Simulation summary

1. ZnZrMg (P4/nmm): LDA (remark: doubtful: it includes the strain energy of another functional's geometry) ΔHf -0.12 eV per atom
2. RuPt (Pm-3m): PBEsol (remark: doubtful: the cell is unstable against strain in DFT) c11 165.3 GPa, c12 358.3 GPa, c44 196.9 GPa
3. V5Si (R-3m), on the lattice of Ti5Si: HSE06 (remark: doubtful: a control may not isolate what it is meant to, or may not be quite as described; without LO-TO splitting) ω_max(Γ) 367 cm⁻¹
4. InLa2SbTe6 (Cm): HSE06+D3(BJ) theoretical energy gap 0.91 eV
5. Zn4CsP3 (P4/mmm), ε_[001] = -1.2%, uniaxial: PBEsol (remark: without LO-TO splitting) ω_max(Γ) 313 cm⁻¹
6. PbMn3 (P63/mmc): PBEsol volume 14.0 Å3/atom
7. MgSbS (Pmn21): PBEsol longitudinal wave speed cL in a polycrystal 4.308 km s⁻¹, vt (polycrystal) 2.180 km s⁻¹, Debye temperature from elastic constants 257.5 K
8. ordered RhGa0.25Al0.75 (P4/mmm): rev-vdW-DF2 DOS within ~0.2 eV of EF 0.325 states/eV per atom
9. ordered SnS0.4Se0.6 (I4/mmm): r2SCAN volume 26.1 Å3/atom
10. Sc2Y2O (P4/mmm): BEEF-vdW frequency of the lowest Γ-point optical mode (negative values denote imaginary frequencies) 121.6 cm⁻¹
11. HfMgN2 (I-42d): r2SCAN static dielectric constant 9.5
12. Ga2PSb (R3m): PBEsol frequency of the lowest Γ-point optical mode (negative values denote imaginary frequencies) 54.46 cm⁻¹, average lattice thermal conductivity at 300 K 21.25 W/m-K, phonon thermal conductivity perpendicular to the c-axis at 300 K 22.65 W/m-K, lattice thermal conductivity κL along c at 300 K 18.45 W/m-K, direction-averaged lattice contribution to the thermal conductivity at 300 K with every element isotopically pure 21.81 W/m-K
13. VLiMgO4 (Cmcm), at a pressure of 5 GPa: HSE06 longest V bond length in the first coordination shell 1.728 angstrom, relative change in volume ΔV/V0 -4.295 %
14. Zn4SSe2Te (Cm): SevenNet-0 (machine-learned potential) incompressibility 56 GPa
15. Ti3S3Se2Te (P3m1): rVV10 c33 45.83 GPa, c44 11.36 GPa, isotropic Poisson ratio (VRH) 0.257
16. YC (Cmcm): HSE03 theoretical energy gap 0.00 eV